Simulation summary

## FeRh2H in Immm
r2SCAN meta-GGA results
enthalpy of formation: 0.01 eV/atom

## Nb2Fe3Zn in P63/mmc
r2SCAN meta-GGA results
enthalpy of formation: -0.06 eV/atom